DFT results

* GaN, lithium–oxygen complex (Li_{Ga}–O_{N}), net charge 0, electron spin 1/2, roughly Cs local symmetry: DD-PBE0 on HSE06 geometries N↑ − N↓ summed over all Ga atoms -0.02 electrons, N↑ − N↓ summed over all Li atoms 0.02 electrons, N↑ − N↓ summed over all N atoms 0.99 electrons, N↑ − N↓ summed over all O atoms 0.00 electrons
* Mo in Im-3m, ordered alloy with Ag on 1 of 16 Mo sites, uncharged Mo15Ag ordered cell, symmetry Pm-3m: r2SCAN (remark: good to about 1 Å³) (V_alloy − V_host) per Ag atom 1.5 Å^3
* amorphous SiBCN with 8% H (modelled as Si28B24N54C8H10), reaction Si-N + HBr → Si-Br + H-N of one molecule with one Si-N bond, mean over 3 typical bonds: PBE0-D3(BJ) on r2SCAN+rVV10 geometries (remark: the same calculation in r2SCAN+rVV10 missed its lab check on reaction energies; the glass is a bond-switching model; this glass's gap and easiest reactions may be those of defects; many such bonds gave no path; at some sites the attacked bond doesn't fully break) reaction energy relative to the gas-phase molecule and the pristine glass (negative = exothermic) 3.25 eV
* the aqueous cleavage of the W-N bond of WO2(OH)-NHWO2OH (a cluster model of the oxidised surface of a nitride of W) by HF, 3 further explicit waters, etchant at 1 mol/L, a path on which the metal first binds the new group: ωB97M-V/SMD//B3LYP-D4 (remark: this method missed its lab check; in ωB97M-V/SMD it lies below a neighboring minimum, so is no barrier from that side; includes the metal's uptake of water; the metal may hold too few waters; forms with a further bridge, which can be much lower, were left out) ΔG(TS2, W–N cleavage + H transfer) vs. separated reactants at 25 °C -30.9 kJ mol⁻¹
* Al/Cu-terminated η2-CuAl(001) slab (axes b < c < a) with adsorbed atomic Cl, supercell area of 1.23 nm²: rev-vdW-DF2 (remark: the surface itself rearranges) work function at an adsorbate density of 8.1 nm⁻² 5.60 eV, Bader net charge per adsorbed species (mean) at 8.1/nm² -0.79 e, work function at an adsorbate density of 9.7 nm⁻² 5.22 eV, Bader net charge per adsorbed species (mean) at 9.7/nm² -0.78 e
* α-cristobalite SiO2(101) with a single-silanol surface concentration of 4.9 × 10¹⁴ cm⁻², reaction O-B(OMe)2* + H2O → O-B(OH)(OMe)* + MeOH (co-reactant's ligand exchange; following O-H* + B(OMe)3 → O-B(OMe)2* + MeOH; the grafted B is bonded to one O of the surface), cell area 1.63 nm²: transition-state theory on RPBE//r2SCAN+rVV10 (remark: r2SCAN+rVV10 missed its lab check on barriers; a higher saddle may lie on the way) log10 of the rate constant (s⁻¹) for reaction from the adsorbed state at 300 °C 4.1, log10 of the rate constant (s⁻¹) for reaction from the adsorbed state at 400 °C 5.2
* Ag interstitial in a-Zn2SiO4, defect charge +1, E_F at mid-gap, mean over cells (lowest-energy site in each): r2SCAN (remark: not checked against measurements; a learned potential made the glass; the glass settled further in some cells) insertion energy relative to bulk Ag 0.34 eV, solution energy referenced to the isolated Ag atom -2.53 eV
* beta-Si3N4, aluminum–vacancy complex (Al_{Si}–Va_{N}), 3-fold Si-coordinated N site, mean distance 1.73 Å, total magnetic moment 0 μB for q = +2 and 1 μB for q = +1: HISS (remark: one charge is never the lowest (negative U); such values missed their lab check) Franck–Condon energy E_FC in final charge state +2, from the ground-state geometry of initial charge state +1 1.95 eV, Huang–Rhys factor in charge state +2, starting from the geometry of charge state +1 60, effective mode energy in charge state +2, one-dimensional +2/+1 configuration coordinate 30 meV, Franck–Condon energy E_FC in final charge state +1, from the ground-state geometry of initial charge state +2 2.19 eV, Huang–Rhys factor in charge state +1, starting from the geometry of charge state +2 53, effective mode energy in charge state +1, one-dimensional +2/+1 configuration coordinate 39 meV
* zinc-blende ZnS(110) at one H2S per top Zn, of which 1/3 have split into SH and H, C atom (in C2H5Zn; bonded to 3 H and C) of the adsorbed product of the step S-H* + ZnEt2 → S-ZnEt* + C2H6, adsorbed at a surface density of 0.82 × 10¹⁴ per cm²: HSE06 ΔSCF on r2SCAN+rVV10 geometries (remark: its lab check passed, but had no case like this; the surface is metastable, as it has a lower form; the product may have lower forms) E_B(C 1s) (adsorbate-free surface E_vac = 0, calibrated to one experimental line) 288.76 eV
* bare In0.5Ga0.5As(110), surface Ga atom (bonded to 3 As, and to O of the adsorbate; 0.6 Å below the adsorbate-free surface's top heavy atom) beside intact adsorbed HCOOH, coverage 0.69 per nm²: HSE06 ΔSCF on r2SCAN+rVV10 geometries (remark: its lab check passed, but had no case like this; the alloy is an ordered stand-in; its calibration, in a metal, may not carry over) E_B(Ga 2p3/2) (adsorbate-free surface E_vac = 0, calibrated to one experimental line) 1121.98 eV
* bare, unpassivated (101) surface of the anatase polymorph of TiO2, N atom (bonded to 2 C and Si) of intact adsorbed SiH3(NiPr2), adsorbed at a surface density of 0.86 × 10¹⁴ per cm²: HSE06 ΔSCF on r2SCAN+rVV10 geometries (remark: not checked against measurements) N 1s binding energy shift relative to N bonded to 2 C and Si in gas-phase SiH3(NiPr2) -0.11 eV
* non-crystalline Ga-Zn oxide of metal composition Ga:Zn = 2:1, Ga atom (bonded to 5 O; 3.73 Å from the defect) at interstitial H (charge -1; as H on metal; nearest metals Ga at 1.6 Å, Ga at 2.5 Å, Zn at 2.6 Å, Ga at 2.9 Å and Ga at 3.1 Å): LAK on r2SCAN geometries (remark: such values missed their lab check; a learned potential made the glass; usually not the lowest form at this charge) C_Q (e²qQ/h) of ⁷¹Ga -15.9 MHz